Simulation summary

We ran RPBE on TiRu4Al3 in I4/mmm and found that its hydrogen adsorption energy calculated with the RPBE functional is -0.76 eV.
We ran RPBE on the (31-1) surface of monoclinic Zr$_4$N$_3$ in C2/m and found that its hydrogen adsorption energy calculated with the RPBE functional is -0.547 eV.
We ran RPBE on the (001) surface of monoclinic CuNi$_2$B in C2/m and found that its hydrogen adsorption energy calculated with the RPBE functional is -0.48 eV.
We ran RPBE on the (001) surface of tetragonal AlGaFe in P4/nmm (slab: large) and found that its hydrogen adsorption energy calculated with the RPBE functional is -0.271 eV.
When the (001) surface of orthorhombic CuPd$_2$Ta in Pmmn (slab: large) is calculated with RPBE, the hydrogen adsorption energy calculated with the RPBE functional is -0.18 eV, the RPBE adsorption energy of OH is -0.75 eV and the DFT-RPBE adsorption energy of atomic hydrogen minus that of OH is 0.56 eV.
When the (011) surface of orthorhombic Zn$_3$Y$_2$Ge in Pmc2$_1$ is calculated with RPBE, the hydrogen adsorption energy calculated with the RPBE functional is -0.59 eV, the RPBE adsorption energy of NH$_2$ is -0.89 eV and the DFT-RPBE adsorption energy of atomic hydrogen minus that of NH$_2$ is 0.30 eV.
When the (110) surface of B2 CoHf in Pm-3m is calculated with RPBE, the hydrogen adsorption energy calculated with the RPBE functional is -0.72 eV, the RPBE adsorption energy of OH is -1.67 eV and the DFT-RPBE adsorption energy of atomic hydrogen minus that of OH is 0.95 eV.
We ran RPBE on the (110) surface of cubic ReNbTa$_2$ in Fm-3m and found that its hydrogen adsorption energy calculated with the RPBE functional is -0.79 eV, its nitrogen adsorption energy calculated with the RPBE functional is -2.07 eV and its RPBE adsorption energy difference E$_{ads}$(H) − E$_{ads}$(N) is 1.28 eV.
We ran RPBE on the (100) surface of orthorhombic Bi$_2$InAu$_3$ in Cmcm (remark: relaxed again to a volume 8% larger than its try's) and found that its hydrogen adsorption energy calculated with the RPBE functional is 0.43 eV, its sulfur adsorption energy calculated with the RPBE functional is 0.13 eV and its RPBE adsorption energy difference E$_{ads}$(H) − E$_{ads}$(S) is 0.30 eV.
We ran RPBE on the (110) surface of zinc-blende BeSe in F-43m and found that its hydrogen adsorption energy calculated with the RPBE functional is 1.75 eV.
We ran RPBE on the (10-14) surface of ZrTaC2 in R-3m (slab: large) and found that its hydrogen adsorption energy calculated with the RPBE functional is 0.07 eV, its RPBE adsorption energy of OH is -0.362 eV and its DFT-RPBE adsorption energy of atomic hydrogen minus that of OH is 0.43 eV.
We ran RPBE on the (191) surface of orthorhombic Cu$_5$Si$_2$ in Cmcm and found that its hydrogen adsorption energy calculated with the RPBE functional is -0.156 eV.